Simulation summary

r²SCAN run on (2×1)-reconstructed Si(100) surface with one Cl per dimer atom, of which 0.8 per nm² are then replaced with F, recoil ejection of SiF from the surface, kick along the outward normal to the group SiF as a whole, which has 3 Si-Si bonds to the surface and whose Si lies 1.95 Å below the highest atom, 1.18 nm² cell at 0 K finished: mean length of its Si-Si bonds to the surface (before the kick) = 2.37 Å, Si-F bond length within the group (before the kick) = 1.61 Å, total Bader charge of the group (before the kick) = -0.02 e
transition-state theory on RPBE//r2SCAN+rVV10 run on bare TiN(111) with Ti as the outermost layer, etch step CHF3(g) → CHF2 (on 3 Ti) + F (on 3 Ti) (CHF3 breaking its C-F bond), 0.93 nm² cell (remark: not checked against measurements; its electronic state is in doubt; r2SCAN+rVV10's magnetism here may be an artefact) finished: log10 of the rate of crossing the barrier in s⁻¹ (from the gas at 1 Torr, per free site, 25 °C) = -11.0, log10 of the rate of crossing the barrier in s⁻¹ (from the gas at 1 Torr, per free site, 250 °C) = -5.1, log10 of the rate of crossing the barrier in s⁻¹ (from the gas at 1 Torr, per free site, 600 °C) = -1.7
r2SCAN ΔSCF on r2SCAN+rVV10 geometries run on Ge(100)-2×1 surface saturated with H–Ge–Ge–OH dimers, all oriented the same way within a row, Cl atom (in Cl3Si; bonded to Si; one of 3 alike) of the adsorbed product of the step O-H* + SiCl4 → O-SiCl3* + HCl, coverage 0.78 per nm² (remark: not checked against measurements; the product may have lower forms) finished: core-level Cl 2p3/2 binding-energy shift (relative to Cl bonded to Si in gaseous SiCl4) = -1.65 eV, initial-state part of the Cl 2p3/2 shift (relative to Cl bonded to Si in gaseous SiCl4) = -0.08 eV, final-state (screening) part of the Cl 2p3/2 shift (relative to Cl bonded to Si in gaseous SiCl4) = -1.57 eV
r2SCAN on r2SCAN+rVV10 geometries run on clean Pt(111) surface, surface Pt atom (bonded to 9 Pt, and to Si of the adsorbate; 0.2 Å above the adsorbate-free surface's top heavy atom) beside the adsorbed product of the step SiCl4 → SiCl3* + Cl*, coverage 0.94 per nm² (remark: the program warned about the relaxation's electronic state; the product may have lower forms) finished: Bader charge of Pt (ground state) = -0.60 e, Bader charge of Pt (with the core hole, counting its charge) = -0.49 e
r2SCAN on HSE06 geometries run on hexagonal gallium nitride, Be_{i}–Fe_{Ga} complex, charge +2, spin 5/2, about Cs symmetry, nucleus: N with 3 Ga at 1.94 to 1.96 Å and 1 Fe at 1.96 Å, 1.96 Å from the atom with the most spin finished: quadrupole coupling eQVzz/h of ¹⁴N = -0.54 MHz, net spin on the atom (in its Voronoi cell) = 0.202 electrons
HISS run on threefold-coordinated Ge atom bonded to two Ge and one O, close to the Al2O3/Ge(001) interface, 0.9 Å into the Ge from interface 1, the upper (001) face of Ge against Al2O3, total charge -1, reaction: Ge-H + H in a bond of the channel → bare Ge + H2 (remark: one path at one site in one model; the reactants have a lower arrangement; not checked against measurements) finished: forward barrier = 0.72 eV, reaction energy (final less initial state) = -0.95 eV
r²SCAN run on amorphous In-Ga oxide (In:Ga = 1:5), Ga atom (bonded to 4 O; 2.83 Å from the defect) at interstitial H (charge -1; as a hydroxyl; nearest metals Ga at 2.6 Å, Ga at 2.7 Å, Ga at 2.8 Å, Ga at 2.9 Å and Ga at 3.0 Å) (remark: such values missed their lab check; a learned potential made the glass; metals trap two of the electrons, and in HSE06 such forms are almost never as stable as charge +1; includes a lasting rearrangement of the glass) finished: quadrupole coupling C_Q of ⁷¹Ga = 25.1 MHz, field-gradient asymmetry η = 0.11
LAK on r2SCAN geometries run on amorphous mixed oxide of indium, gallium and zinc in the atomic proportions 1:4:1, Zn atom (bonded to 4 O; 3.13 Å from the defect) at an O vacancy holding one H (charge -1; as H on metal; the missing O was bonded to 1 In, 1 Ga and 1 Zn; nearest metals Zn at 2.2 Å, Ga at 2.2 Å, In at 2.5 Å, Ga at 2.8 Å and Zn at 3.1 Å) (remark: such values missed their lab check; a learned potential made the glass; it may ionize in a larger cell; metals trap two of the electrons, and in HSE06 such forms are almost never as stable as charge +1) finished: quadrupole coupling C_Q of ⁶⁷Zn = -17.9 MHz
RPBE on rescaled r2SCAN geometries run on excess fluorine atom in a-Ti47N33O20, in one cell, at the highest saddle of the easiest endless path, with nearby atoms Ti 1.93, Ti 1.98, Ti 2.41 Å away, without zero-point energy (remark: not checked against measurements; a site's energy may be too low, if the glass itself settled; a most stable site has a host atom moved to another place, and a lower one may have been missed; for H in metallic glasses such barriers are mostly above the measured ones; a learned potential made the glass) finished: activation energy of diffusion = 2.17 eV
LC-ωPBE-D3(BJ)/SMD//B3LYP-D4 with no outer waters run on aqueous conversion of [Te(H3SiO4)(OH)3] (seesaw, singlet, ligand bound by 1 O, protonated at O ×3) to [TeO(H3SiO4)(OH)(H2O)2] (square pyramidal, singlet, ligand bound by 1 O, protonated at O ×3), balanced by liquid water; ligand, in any protonation state: silicate (remark: not checked against measurements) finished: standard Gibbs energy change at 25 °C = 20.1 kJ/mol
rev-vdW-DF2 run on bare Rh(111) surface, ordered monolayer of the phosphonic acid C12H24F3O3P (R-PO(OH)2 → RPO3H* + ½ H2, R = 12,12,12-trifluorododecyl), 3.22 molecules per nm², 1 per cell (remark: not checked against measurements) finished: reaction energy per molecule (from the uncoated surface and the gas, negative if favourable) = -2.42 eV, reaction energy per area (from the uncoated surface and the gas, negative if favourable) = -7.8 eV/nm², work function of the uncoated surface = 5.46 eV
r²SCAN run on polar Pca2₁ phase of HfO2 with 6.25 cat.% Gd and compensating vacancies on 1.56% of O sites, clamped to the polar phase's (001) plane at -1% biaxial strain, in its own lowest orientation, one quasi-random Hf30Gd2O63 cell (remark: not checked against measurements; 4f levels left out) finished: calculated band gap (counting any defect levels) = 3.9 eV
r2SCAN on PBEsol geometries run on RuAl (ruthenium aluminide) [Pm-3m, #221], randomly placed Pd atoms on Ru sites, 11.8 per 100 lattice sites, or 24% of the Ru sites finished: density of states at the Fermi level = 0.46 states/(eV atom)
DD-PBE0 on HSE06 geometries run on wurtzite aluminum nitride, Zr_{Al}–Be_{Al} complex, charge +1, spin 1/2, about C1 symmetry, nucleus: Al with 4 N at 1.87 to 1.90 Å, 1.89 Å from the atom with the most spin, the lower in isotropic coupling's size of 2 such (remark: the isotropic part lacks core polarization) finished: isotropic ²⁷Al hyperfine coupling a = -27.2 MHz, axial ²⁷Al hyperfine coupling b (A∥ = a + 2b) = 1.06 MHz
r2SCAN+rVV10 run on clean InAs(110) slab, gain peak (mostly the symmetric C-H stretch of CH3 bonded to Si) in the infrared difference spectrum (after less before, reacting groups only, field normal to the surface, 20 cm-1 line width) of the step SiMe3(NMe2) → SiMe3* + NMe2*, 1.6 nm² cell (remark: the product may have lower forms) finished: harmonic wavenumber = 3006 cm-1
r²SCAN run on amorphous In-Zn oxide (In:Zn = 5:1), O atom (bonded to 4 In; 3.06 Å from the defect) at an O vacancy (charge +2; the missing O was bonded to 3 In; nearest metals In at 2.3 Å, In at 2.4 Å, In at 2.4 Å, In at 3.2 Å and In at 3.5 Å) (remark: such values missed their lab check; a learned potential made the glass) finished: quadrupole coupling C_Q of ¹⁷O = -1.02 MHz, field-gradient asymmetry η = 0.85
HSE06 run on HfO2 [Pca21], Sr on Hf's site, net spin 1 μB at charge +1 and 0 μB at charge 0 (remark: the same atoms are lower as another defect; such barriers missed their lab check, and real ones can be far lower) finished: classical capture barrier from the configuration-coordinate curves (electron capture at charge +1) = 2.10 eV
HSE06 run on S on Si's site with added H near the interface of SiO2 on Si0.75Ge0.25(001) strained to Si, 3.9 Å into the Si0.75Ge0.25 from interface 1 (remark: one site in one model; shallow levels aren't counted) finished: stable charge with the Fermi level at the VBM of Si0.75Ge0.25 = 1 e, stable charge with the Fermi level at the CBM of Si0.75Ge0.25 = 0.00 e
harmonic transition-state theory on optB88-vdW//rev-vdW-DF2 run on reaction Ir(C2H4)2(Cp)* → Ir(cyclo[CCHCHCHCH])(C2H4)2* + H* on Ir(211) precovered with 1.6 (Cp) per nm², 1.82 nm² cell (remark: the same calculation in rev-vdW-DF2 missed its lab check on clean surfaces' barriers; may be too fast, as any rise to the separated fragments isn't counted) finished: log10 of the reaction probability per collision from the gas (300 °C, if the layer doesn't block it) = 0.0
r2SCAN+rVV10//rev-vdW-DF2 run on SiCl4 adsorbate on a CoSi(100) slab with Co/Si termination and 1.9 preadsorbed C5H5 per nm², 1.56 nm² cell (remark: the same calculation in rev-vdW-DF2 missed its lab check on clean surfaces; the slab's lower magnetic state isn't used) finished: adsorption energy (negative if bound) = -0.78 eV
transition-state theory with Eckart tunneling on ωB97M-V//ωB97X-D3(BJ) run on gas-phase ligand-exchange pathway from Co(tmeda)Cl2 + SiH(CH3)3 to CoH(tmeda)Cl + SiCl(CH3)3, tmeda: tetramethylethylenediamine (remark: not checked against measurements) finished: log10 of the rate constant in cm³ molecule⁻¹ s⁻¹ (100 °C, high-pressure limit) = -29.9, log10 of the rate constant in cm³ molecule⁻¹ s⁻¹ (200 °C, high-pressure limit) = -26.9, log10 of the rate constant in cm³ molecule⁻¹ s⁻¹ (300 °C, high-pressure limit) = -25.0, log10 of the rate constant in cm³ molecule⁻¹ s⁻¹ (400 °C, high-pressure limit) = -23.6
HSE06 run on V_Ga near the interface of pseudomorphic Al0.5Ga0.5N on GaN(0001), 4.1 Å into the Al0.5Ga0.5N from interface 1, the Ga face, (0001), of GaN against Al0.5Ga0.5N, at a site bonded to 4 N, Fermi level at the VBM of GaN, against α-Ga (remark: one site in one model; the defect moves or rebonds away from this site; not converged with the cell's size; a hybrid's energy for a metal is a doubtful reference; not checked against measurements) finished: formation energy (charge +4) = 5.73 eV
HSE06 on r2SCAN geometries run on amorphous mixed oxide of indium, gallium and zinc in the atomic proportions 3:2:1, O atom (bonded to 1 In, 1 Ga and 2 Zn; 3.59 Å from the defect) at an O vacancy (charge 0; the missing O was bonded to 1 In, 2 Ga and 1 Zn; nearest metals Ga at 1.8 Å, In at 1.8 Å, Zn at 2.5 Å, Ga at 2.5 Å and Ga at 3.5 Å) (remark: such values missed their lab check; a learned potential made the glass; the sign means little, as η is near 1) finished: quadrupole coupling C_Q of ¹⁷O = 2.02 MHz
HSE06 on r2SCAN geometries run on amorphous mixed oxide of indium, gallium and zinc in the atomic proportions 1:1:2, Zn atom (neighbours O at 1.90, 1.96 and 2.00 Å; H at 1.64 Å; nearest metal Zn at 2.70 Å; 1.64 Å from the defect) at an O vacancy with one H 3.1 Å away (charge -1; as H on metal; the missing O was bonded to 1 In, 1 Ga and 2 Zn; the metals nearest to the vacant site are In at 1.7 Å, In at 2.1 Å, Zn at 2.2 Å, Ga at 2.7 Å and Zn at 3.2 Å) (remark: such values missed their lab check; a learned potential made the glass; metals trap two of the electrons, and in HSE06 such forms are almost never as stable as charge +1; includes a lasting rearrangement of the glass) finished: quadrupole coupling C_Q of ⁶⁷Zn = -17.8 MHz, field-gradient asymmetry η = 0.85
HSE06 run on rutile tin dioxide, Ir_{Sn} center, charge +2, spin 1/2, about D2h symmetry, nucleus: Sn with 6 O at 2.05 to 2.08 Å, 5.87 Å from the atom with the most spin, mean of 4 alike (remark: the isotropic part lacks core polarization) finished: isotropic ¹¹⁹Sn hyperfine coupling a = 7.69 MHz, axial ¹¹⁹Sn hyperfine coupling b (A∥ = a + 2b) = -0.69 MHz
HSE06-D3(BJ)//r2SCAN+rVV10 run on α-cristobalite SiO2(101) slab with 4.9 surface NH2 sites per nm², reaction N-H* + MgCp2 → N-Mg(C5H5)* + CpH (first ligand exchange), 1.63 nm² cell (remark: not checked against measurements; the surface is metastable, as it has a lower form) finished: reaction energy (from the separated reactants to the separated products) = -0.27 eV, reaction energy (from the separated reactants to the adsorbed products, before desorption) = -0.56 eV, desorption energy of the gaseous product = 0.30 eV
RPBE//rev-vdW-DF2 run on SiHI2* → SiHI* + I* on the Si/Ti-terminated C54-TiSi2(131) surface (lattice parameters a < b < c) (remark: not checked against measurements) finished: reaction energy (each species adsorbed separately) = -0.86 eV
HSE06 run on bixbyite indium oxide, Mg_{In}–Hf_{In} complex, charge +1, spin 1/2, on the In site with 6 O at a mean 2.18 Å and the In site with 6 O at a mean 2.19 Å, about C1 symmetry, nucleus: O with 4 In at 2.13 to 2.32 Å, 2.66 Å from the atom with the most spin finished: isotropic ¹⁷O hyperfine coupling a = -16.7 MHz, axial ¹⁷O hyperfine coupling b (A∥ = a + 2b) = -20.2 MHz, quadrupole coupling eQVzz/h of ¹⁷O = -1.80 MHz, field-gradient asymmetry η = 0.44, net spin on the atom (in its Voronoi cell) = 0.115 electrons, net s spin on the atom (in its PAW sphere) = 0.003 electrons
r²SCAN run on sapphire (alumina), La_{Al}–Ga_{Al} complex, charge -2 (remark: such values missed their lab check) finished: initial-state O 1s binding-energy shift from the perfect crystal (one atom 1.6 Å from the defect's centre) = -1.98 eV, initial-state O 1s binding-energy shift from the perfect crystal (one atom 1.9 Å from the defect's centre) = -1.58 eV, initial-state O 1s binding-energy shift from the perfect crystal (one atom 2.2 Å from the defect's centre) = -1.25 eV, initial-state O 1s binding-energy shift from the perfect crystal (one atom 2.4 Å from the defect's centre) = -0.32 eV, initial-state O 1s binding-energy shift from the perfect crystal (one atom 2.8 Å from the defect's centre, the lower in value of 2 sorts there) = -1.68 eV, initial-state O 1s binding-energy shift from the perfect crystal (one atom 2.8 Å from the defect's centre, the higher in value of 2 sorts there) = -1.14 eV
r2SCAN+rVV10 run on antipolar Pbca phase of ZrO2, clamped to the polar phase's (101) plane at +2% biaxial strain, in its own lowest orientation (remark: not checked against measurements) finished: energy relative to the polar Pca21 film = -4.9 meV per formula unit
HSE06 ΔSCF run on amorphous Al2O3 on amorphous InGaZnO4, Al atom (bonded to 3 O at 1.68 to 1.74 Å and 1 S at 2.21 Å; bonded to the added S; 2.2 Å into the amorphous Al2O3 from the interface) at an O vacancy with added S (charge 0; 0.3 Å into the amorphous Al2O3 from the interface) in a stack (remark: atoms' shifts narrowly missed their lab check; one small model of the interface; includes a wider rearrangement of the stack; the frozen core made Al's shifts 12% off in test molecules) finished: core-level Al 2p binding-energy shift (relative to the mean line inside the amorphous Al2O3 without the defect) = -0.27 eV
PBEsol run on monolayer NbOFCl of NbOI2 type, F-top and Cl-bottom, in a form with no polar shift, on its own relaxed lattice (remark: not checked against measurements) finished: energy relative to the polar form = 6.14 meV per 8-atom cell